[LDA] trigonal ordered Ge0.25Si0.75C (P3m1), substitutional B impurity at the C site (site 1 of 4), 1 in 16 (remark: doubtful: it includes the strain energy of another functional's geometry): energy of substitution = 1.97 eV
[HSEsol] (11-20) trigonal ordered CdSe0.5Te0.5 surface (P3m1), 11.3 Å film: CBM depth below vacuum = 4.12 eV
[GGA-PBE] B6P5N, free-standing 2D crystal: CBM depth below vacuum = 3.91 eV
[PET-OMAD-S (machine-learned potential)] tetragonal Hf4CN2 (I-4m2): isotropic shear modulus μ (Hill approximation) = 125.6 GPa, Hill-averaged Young's modulus = 314.7 GPa, c11 = 414.9 GPa, c12 = 111.6 GPa, c13 = 113.2 GPa, c33 = 403.2 GPa
[GGA-PBE] tetragonal MgRuSn4 (I4/mcm), neutral Ru vacancy defect, 24-atom cell, from the pure elements: energy of formation = 1.99 eV
[GGA-PBEsol] zinc-blende GaP (F-43m), neutral H interstitial, 32-atom cell, Ga-rich: energy of formation = 1.94 eV
[GGA-PBEsol] (100) B31 NiSi surface, 7.6 Å film (remark: doubtful: it includes the strain energy of another functional's geometry): surface formation energy = 2.56 J m⁻²
[GGA-PBEsol] Mn2PdNi, (110) thin film, about 8 Å thick (on the ordered crystal's own axes), with Co for the outermost Mn: magnetization M = 1.62 μB per atom